Calculated properties

Within r²SCAN+rVV10, an antipolar o-ZrO2 (010) film (Pbca, freestanding, 6 cation layers thick) (indexing cell 10.1 Å × 5.3 Å × 5.1 Å, HF uptake of 2 per 51 Å² per side) (remark: not checked against measurements; the bare film is only metastable; sensitive to the arrangement of H) is found to have an ionization potential change ΔI compared with the bare slab (bulk valence band top to vacuum level, both faces averaged) of -1.12 eV.